As2 La4 S1 Sb1 (space group Imma)
functional: r²SCAN+rVV10
states at Fermi level with spin-orbit coupling: 0.29 per eV per atom

Co1 Hf2 Mo1 (space group Fm$\bar{3}$m)
functional: r2SCAN meta-GGA
states at Fermi level with spin-orbit coupling: 0.71 per eV per atom

Sr2Au6AlSi (space group R-3m)
functional: r2SCAN meta-GGA
states at Fermi level with spin-orbit coupling: 0.32 per eV per atom

Pd5 Pt5 Y2 (space group Pmmm)
functional: r2SCAN meta-GGA
states at Fermi level with spin-orbit coupling: 0.76 per eV per atom

Hf1 Ir4 Y3 (space group P4/mmm)
functional: r2SCAN meta-GGA
states at Fermi level with spin-orbit coupling: 0.40 per eV per atom
cohesive energy with spin-orbit coupling: 6.37 eV/atom

Au1 Mo1 Ni2 (space group P4/mmm)
functional: r2SCAN meta-GGA
states at Fermi level with spin-orbit coupling: 0.62 per eV per atom

Bi1 Li1 S1 Th1 (space group P4/nmm)
functional: r2SCAN meta-GGA
states at Fermi level with spin-orbit coupling: 0.006 per eV per atom

Ir1 Rh1 Ta6 (space group Pm$\bar{3}$)
functional: r2SCAN meta-GGA
states at Fermi level with spin-orbit coupling: 0.34 per eV per atom
cohesive energy with spin-orbit coupling: 7.56 eV/atom

Br6 Cu2 Sb1 (space group C2/m)
functional: r²SCAN+U+rVV10
states at Fermi level with spin-orbit coupling: 0.42 per eV per atom

Ag3 Au4 Cu2 (space group C2/m)
functional: r2SCAN meta-GGA
states at Fermi level with spin-orbit coupling: 0.27 per eV per atom

Co1 Ga1 Ir1 Sc1 (space group F$\bar{4}$3m)
functional: r2SCAN meta-GGA
states at Fermi level with spin-orbit coupling: 0.29 per eV per atom

B4 Ca2 Co2 Ir1 Rh2 (space group Fmmm)
functional: r2SCAN meta-GGA
states at Fermi level with spin-orbit coupling: 0.41 per eV per atom
cohesive energy with spin-orbit coupling: 5.54 eV/atom

Nb5 Pt1 Ru6 (space group Immm)
functional: r2SCAN meta-GGA
states at Fermi level with spin-orbit coupling: 0.66 per eV per atom
cohesive energy with spin-orbit coupling: 6.44 eV/atom

As1 Co2 Hf4 P1 (space group Pm)
functional: r2SCAN meta-GGA
states at Fermi level with spin-orbit coupling: 0.58 per eV per atom

Ba1 Pd1 Sb2 (space group Cmcm)
functional: r²SCAN+rVV10
states at Fermi level with spin-orbit coupling: 0.30 per eV per atom

Br8 Co2 Pb1 Tl1 (space group R$\bar{3}$)
functional: r²SCAN+U+rVV10
states at Fermi level with spin-orbit coupling: 0.67 per eV per atom